DFT results

3C-GaP, Os-on-Ga substitution (Os_Ga), defect charge 0, electron spin 1/2, point symmetry close to C_3v; HSE; integrated spin density summed over all Ga sites: 0.19 electrons; integrated spin density summed over all Os sites: 0.48 electrons; integrated spin density summed over all P sites: 0.33 electrons
polar orthorhombic (Pca21) Hf0.5Zr0.5O2 with Sc on 9.38% of the cation sites and V on 9.38% of the cation sites, stress-free, one quasi-random Hf13Zr13Sc3V3O64 cell, uniform polarization reversal with oxygen crossing the cation planes, through Pbcm; r²SCAN (remark: the same calculation in r2SCAN+rVV10 missed its lab check; real films switch at far lower fields); intrinsic Ec from the steepest slope of the path (forward): 14.9 MV/cm; Ec,int from the path's maximum slope, backward direction: 10.6 MV/cm
monoclinic HfO2, Sn-on-Hf substitution paired with a Ca-on-Hf substitution (Sn_Hf–Ca_Hf), charge -1, spin 1/2, about C1 symmetry, nucleus: Sn with 6 O at 2.00 to 2.13 Å, part of the defect, 2.0 Å from the atom with the most spin; HSE (remark: this charge is never the stable one; the isotropic part lacks core polarization); tin-119 hyperfine tensor eigenvalue with the smallest absolute value: 129 MHz; ¹¹⁹Sn hyperfine A-tensor eigenvalue with the second-largest absolute value: 132 MHz; largest-magnitude principal value of the ¹¹⁹Sn hyperfine tensor: 149 MHz
HfZrO4 (Pc), W-on-Hf substitution paired with a Ga-on-Hf substitution (W_Hf–Ga_Hf), polar orthorhombic phase, Hf and Zr in alternate (001) planes, charge -2, spin 3/2, about C1 symmetry, nucleus: Zr with 7 O at 2.04 to 2.25 Å, 3.43 Å from the atom with the most spin; DD-PBE0 on HSE06 geometries; Voronoi spin population of the atom: 0.009 electrons
4H-SiC, Si vacancy paired with a P-on-Si substitution (V_Si–P_Si), Si h site and Si k site, spin polarization 3 μB at q=0, 2 μB at q=-1, metastable atomic arrangement at q=0; HISS; ΔQ (0/-1): 0.85 amu^½ Å; ΔR_max between charge states 0 and -1: 0.10 Å
a bilayer of α-In2Se3-type In2S3 (fourfold side down) on α-In2Se3-type In2S3 (fourfold side up) sliding from AcBbA BcCaB to AcBbA CaAbC stacking, at -2% biaxial strain, sites lettered from the bottom, anions in capitals; optB86b-vdW (remark: not checked against measurements; a layer's own planes slip at some shifts, so it may keep its form only by symmetry; this method probably binds layers somewhat too strongly); interlayer binding energy Eb: 19.09 meV/Å²
monoclinic P21/c Hf0.5Zr0.5O2, in-plane cell vectors of the polar phase's (101) plane scaled by -1% biaxial strain, own orientation of lowest energy, one special quasi-random Hf16Zr16O64 cell; r²SCAN (remark: not checked against measurements; the monoclinic phase is strongly distorted); relative energy with respect to the ferroelectric Pca2_1 film: 33.7 meV per formula unit
initially bare anatase TiO2(001) surface at an adsorbed HBr coverage of 10.9 nm⁻², reaction HBr(g) → HBr(surface, split or whole), cell area 1.28 nm²; r2SCAN+rVV10 (remark: not checked against measurements; a lower structure may exist; a rebuilt layer, which a real surface needn't reach; the starting surface has a lower form); mean energy of reaction for building up this coverage from zero: -0.95 eV; average reaction energy from 7.0 per nm² to this coverage: -0.35 eV